MgCd$_2$Hg$_2$S$_5$ (R3m) | r2SCAN meta-GGA | calculated smallest valence-to-conduction band gap at the same k-point 0.817 eV
SrRu$_2$SiP (I4mm) | PET-OMat-S (machine-learned potential) | E$_{form}$ -0.79 eV/atom
Rb$_2$MgHgF$_6$ (Fm-3m) | DFT (PBEsol) | Voigt-Reuss-Hill Poisson ratio ν$_{VRH}$ 0.338 | aggregate compressional wave velocity V$_P$ 4.196 km s⁻¹ | aggregate shear-wave velocity V$_S$ 2.076 km s⁻¹ | Debye characteristic temperature from elastic data 276.8 K
SnCd$_3$SSe$_3$ (I4mm) | r2SCAN meta-GGA | spectral reflectance at 589 nm 39.70 % | refractive index at 589 nm 3.478 | 589 nm extinction coefficient 1.737 | refractive index at 193 nm 1.341 | 193 nm extinction coefficient 1.833
InGaBi$_2$ (Fdd2) | DFT (PBEsol) | lattice parameter a 9.211 Å | b 9.233 Å | lattice constant c 12.98 Å | calculated density 7.253 g cm⁻³ | mean NN distance 2.782 Å
UCuSn (P63/mmc), +3% biaxial strain in the (0001) plane, other dimensions held | r2SCAN meta-GGA | magnetic moment per atom 1.02 μB per atom
MnRu$_5$Ga$_4$ (P4/mmm) | DFT (PBEsol) | E$_{form}$ -0.25 eV/atom
MgLa$_2$SiO$_6$ (R-3) | r2SCAN meta-GGA | E$_{form}$ -3.50 eV/atom
SnS$_2$ (P4$_2$/nmc) | DFT-LDA | calculated energy band gap 0.67 eV [experiment: SnS2 (hexagonal, P-3m1): band gap = 2.3 eV]
Ru$_2$P$_2$SeS (P-1), P-1 atomic arrangement with 57% mixed pairs | M06-HF | calculated energy band gap 5.57 eV
PbMg3SrN4 (P1), ordered, space group Cm, 36% unlike pairs | HSE06 hybrid DFT (remark: doubtful: a label or description may not fit the structure that was computed) | calculated energy band gap 1.47 eV
NiAs-type IrSb | TM | average volume per atom 19.1 Å³/atom
B2 NiMn (Pm-3m), uniaxial [001] strain of +2%, laterally clamped | HSE06 hybrid DFT | calculated energy band gap 0.00 eV [experiment: unstrained NiMn (L1_0, P4/mmm): band gap = 0 eV (a metal, no gap)]
SrC$_4$O$_4$ (I4$_1$/amd), at the lattice parameters of CaC$_4$O$_4$ | HSE06+BSE | binding energy of the lowest zero-momentum exciton 2.550 eV | E$_{opt}$ (first bright exciton) 4.447 eV | n$_{BSE}$(589 nm) 1.806
NbCo$_2$ (P6$_3$/mmc), biaxially strained by -4.5% in the (10-10) plane, cell otherwise fixed | r2SCAN meta-GGA (remark: doubtful) | strain energy 70.72 meV per atom | mean in-plane stress (negative in compression) -20.60 GPa
Sn$_2$PtS$_6$ (C2/m), -1.5% biaxial strain parallel to (001) | optPBE-vdW | calculated smallest valence-to-conduction band gap at the same k-point 1.489 eV